First-principles data

* Y2InS (R3m): r2SCAN+rVV10 imaginary part of the dielectric constant due to interband transitions at 3 eV 8.1, imaginary part of the dielectric constant due to interband transitions at 5 eV 7.1
* AgPtO3 (Fd-3m): r2SCAN imaginary part of the dielectric constant due to interband transitions at 0.5 eV 15, imaginary part of the dielectric constant due to interband transitions at 0.75 eV 6.2, imaginary part of the dielectric constant due to interband transitions at 1 eV 4.5, imaginary part of the dielectric constant due to interband transitions at 1.25 eV 8.6, imaginary part of the dielectric constant due to interband transitions at 1.5 eV 5.9, imaginary part of the dielectric constant due to interband transitions at 2 eV 1.9